Crystal & Symmetry & Method & Hole mass (at 5° from c) [m_e] & Hole mass (along b) [m_e] & Hole mass (at 5° from the normal to the bc plane) [m_e] \\
\hline
SrP₂O₆ & No. 14 & r²SCAN & 10 & 11 & 27 \\